HSE06 predicts that the complex formed by a Fe interstitial and a substitutional Al impurity (Fe(i)–Al(Si)) in silicon (charge +1, spin 2, about Cs symmetry, nucleus: Si with 4 Si at 2.34 to 2.36 Å, 4.81 Å from the atom with the most spin, mean of 2 alike) has an atomic spin population (Voronoi partitioning) of 0.032 electrons, a Ns↑ − Ns↓ in the atom's PAW sphere of 0.002 electrons, a l = 1 component of the spin population in the atom's PAW sphere of 0.014 electrons and an atomic d spin population ρd (PAW sphere) of 0.001 electrons.